| Crystal | Space group | System | Method | Remark | Workfunction [eV] |
|---|---|---|---|---|---|
| B4ScV | - | (11-20) film, ~8 Å thick, outermost Sc replaced by Lu | DFT (r2SCAN) | - | 4.21 |
| Al2AuCaPt(100) slab | P4/nmm, no. 129 | d_slab = 4.3 Å | DFT (r2SCAN) | - | 3.24 |
| Ir5Ru(100) slab | Cmmm, no. 65 | d_slab = 7.6 Å | r²SCAN+SOC | - | 5.52 |
| Al2ScSi(100) slab | I-4m2, no. 119 | d_slab = 3.9 Å | DFT (r2SCAN) | - | 3.96 |
| Co3AuSn2 | P-3m1 | (10-10) surface, 14.9 Å film | DFT-LDA | - | 4.57 |
| BaInSb(100) slab | Pnma, no. 62 | d_slab = 8.2 Å | DFT (r2SCAN) | - | 3.40 |
| Cu2GaY2(100) slab | Immm, no. 71 | d_slab = 6.2 Å | hybrid DFT (HSE06) | - | 3.51 |
| BaIr4In6 | I-42m | (001) surface, 9.9 Å film | DFT (r2SCAN) | - | 4.02 |
| BaPRu(100) slab | P4/nmm, no. 129 | d_slab = 6.0 Å | HSEsol+SOC | - | 2.94 |
| LaAu2 | Imma | (110) surface, 9.8 Å film | DFT (PBEsol) | - | 3.49 |
| RhRuZr4(101) slab | P4/mmm, no. 123 | d_slab = 15.6 Å | r²SCAN+SOC | - | 3.01 |
| La6In2N | Fm-3m | (111) surface, 11.6 Å film | r²SCAN+SOC | - | 3.01 |
| MoNi2Si2 | P4/mbm | (100) surface, 13.4 Å film | DFT-LDA | - | 5.40 |
| LaPdBi2 | - | (101) film, about 8 Å thick (on the ordered crystal's own axes), with Pb for the outermost Bi | HSE12 | - | 4.21 |
| Ge2Ti2V(101) slab | P4/mbm, no. 127 | d_slab = 7.7 Å | hybrid DFT (HSE06) | - | 4.08 |
| Al4CoNi2(100) slab | C2/m, no. 12 | d_slab = 8.8 Å | DFT (PBEsol) | doubtful: the k-mesh, or the interpolation on it, may be too coarse | 4.29 |
| UNCl | P4/nmm | (100) surface, 15.3 Å film | DFT (PBEsol) | doubtful | 3.09 |
| Pd2Ge | I4/mmm | (101) surface, 13.3 Å film | DFT (PBEsol) | - | 4.60 |
| YB2C | Pbam | (100) surface, 10.0 Å film | DFT (r2SCAN) | - | 2.96 |
| IrMn3(111) slab | Pm-3m, no. 221 | d_slab = 8.2 Å | hybrid DFT (HSE06) | doubtful: the run may have ended in a false, metastable or unconverged electronic or spin state | 5.06 |
| CSnTaZr(11-20) slab | P-3m1, no. 164 | d_slab = 8.2 Å | hybrid DFT (HSE06) | - | 3.73 |
| Ca6Mg2O(111) slab | Fm-3m, no. 225 | d_slab = 11.7 Å | hybrid DFT (HSE06) | - | 3.34 |
| NbO3Sr(11-20) slab | R-3c, no. 167 | d_slab = 11.4 Å | DFT (PBEsol) | - | 2.78 |
| CGaZr2(11-20) slab | R-3m, no. 166 | d_slab = 8.2 Å | DFT (PBEsol) | - | 3.16 |